Computed values

amorphous mixed oxide of indium, gallium and zinc in the atomic proportions 1:1:2, hydroxyl's O at interstitial H (charge +1) by r2SCAN with half a core hole (remark: such values missed their lab check; a learned potential made the glass; some sites include a lasting rearrangement of the glass) -> normalized first moment of the O K-edge XAS over 528–548 eV (1 eV broadening, energy axis aligned to the experimental ZnO peak, highest of 34 sites) 540.65 eV, site-to-site variation (1σ) in the O K-edge XAS centroid energy across 34 sites 0.27 eV, normalized first moment of the O K-edge XAS (528 to 548 eV, 1 eV broadening, aligned to the measured ZnO peak), averaged across the 4 sites with bonds to 1 Ga and 1 Zn 540.09 eV, normalized first moment of the O K-edge XAS (528 to 548 eV, 1 eV broadening, aligned to the measured ZnO peak), averaged across the 7 sites with bonds to 2 In and 1 Zn 539.78 eV, normalized first moment of the O K-edge XAS (528 to 548 eV, 1 eV broadening, aligned to the measured ZnO peak), averaged across the 3 sites with bonds to 1 In and 1 Ga 540.15 eV, center of gravity of the O K-edge absorption from 528 to 548 eV (mean of the 3 sites coordinated to 1 In, 1 Ga and 1 Zn, with 1 eV broadening, energy scale calibrated to the measured ZnO peak) 540.42 eV
amorphous indium zinc oxide with an atomic In:Zn ratio of 5:1, O atom (of those within 4 Å) whose 1s level changes most at an O vacancy (charge 0) by r2SCAN with a full core hole (remark: such values missed their lab check; a learned potential made the glass; most sites may ionize in a larger cell; some sites aren't minima in HSE06; some sites include a lasting rearrangement of the glass) -> normalized first moment of the O K-edge XAS (528 to 548 eV, 1 eV broadening, aligned to the measured ZnO peak), averaged across the 3 sites with bonds to 2 In and 2 Zn 538.50 eV, E_centroid (O K-edge XAS, 528–548 eV, 1 eV broadening, calibrated to expt. ZnO peak, avg. of the 4 sites bonded to 3 In) 538.36 eV, normalized first moment of the O K-edge XAS (528 to 548 eV, 1 eV broadening, aligned to the measured ZnO peak), averaged across the 8 sites with bonds to 3 In and 1 Zn 538.23 eV, E_centroid (O K-edge XAS, 528–548 eV, 1 eV broadening, calibrated to expt. ZnO peak, avg. of the 4 sites bonded to 4 In) 538.08 eV, O K-edge onset shift relative to the same atom without the defect, averaged over 21 sites -0.24 eV, defect-induced shift of the O K-edge XAS onset for the same atom (lowest of 21 sites) -0.53 eV